Computed values

We ran r2SCAN on a Zn atom (bonded to 4 O; 3.25 Å from the defect) at an O vacancy holding one H (charge +1; as H on metal; the missing O was bonded to 1 Ga and 2 Zn; nearest metals Ga at 1.7 Å, Zn at 2.2 Å, Zn at 2.3 Å, Ga at 3.2 Å and Ga at 3.4 Å) in a-InGaZnO4 (remark: such values missed their lab check; a learned potential made the glass) and found that its ⁶⁷Zn quadrupole coupling constant (C_Q) is 17.4 MHz and its quadrupolar asymmetry is 0.08.
We ran HSE06 on r²SCAN geometries on a Zn atom (neighbours O at 1.90, 1.92 and 1.94 Å; nearest metal Zn at 2.91 Å; 2.26 Å from the defect) at an O vacancy (charge +2; the missing O was bonded to 1 Ga and 3 Zn; nearest metals Zn at 2.3 Å, Zn at 2.4 Å, Ga at 2.7 Å, Zn at 2.7 Å and Zn at 3.2 Å) in a-GaZnO (Ga:Zn = 1:5) (remark: such values missed their lab check; a learned potential made the glass) and found that its ⁶⁷Zn quadrupole coupling constant (C_Q) is 51.4 MHz and its quadrupolar asymmetry is 0.39.